DFT results

We ran HSE06//r2SCAN+rVV10 on Si(110), with one H on each top Si atom, after adsorbing 4.8 H per nm² (1.25 nm² cell) (remark: a rebuilt layer, which a real surface needn't reach; r2SCAN+rVV10 missed its lab check on level shifts) and found that its shift of the vacuum level from the unmodified surface (against the potential deep in the slab) is 0.06 eV.
We ran HSE06//r2SCAN+rVV10 on the initially bare monoclinic HfO$_2$ ($\bar{1}$11) surface at a HCl coverage of 0.8 nm⁻² (1.31 nm² cell) and found that its shift of the vacuum level from the unmodified surface (against the potential deep in the slab) is 0.09 eV.